pyridine adsorbed on bare C54-TiSi2(001), coverage 0.64 per nm², intact | r2SCAN+rVV10 (remark: the thin slab distorts; the surface is metastable, as it has a lower form) | largest C-H bond length change upon adsorption: 0.017 Å